Compound  Space group  Functional  Result
C₁₃H₁₂Br₂N₂OZn  P1̄  r²SCAN+rVV10  effective mass of holes in a direction inclined at 24° to [11̄1] 2.2 m₀; effective mass of holes in a direction inclined at 10° to [011] 7.7 m₀; effective mass of holes in a direction inclined at 23° to [111̄] 14 m₀
Ba₄Si₂Te₅Se₃  P1  r²SCAN+rVV10  hole effective mass mh* at 6° from the (100) normal 0.31 m₀; effective mass of holes in a direction inclined at 15° to [011̄] 1.8 m₀; effective mass of holes in a direction inclined at 2° to [011] 2.2 m₀